Computed values

[PBEsol] Ag2CdSnSTe3 (Cm) (remark: without LO-TO splitting): top zone-centre optical mode = 287 cm-1
[r²SCAN] NaLiCuPS4 (I-4), -0.8% biaxial strain in the (001) plane (remark: without LO-TO splitting): top zone-centre optical mode = 523 cm-1
[BEEF-vdW] FrBe2BO3F2 (R32) (remark: without LO-TO splitting): top zone-centre optical mode = 1242 cm-1
[SevenNet-l3i5 (machine-learned potential)] KGaO2 (P63/mmc) (remark: without LO-TO splitting): top zone-centre optical mode = 539 cm-1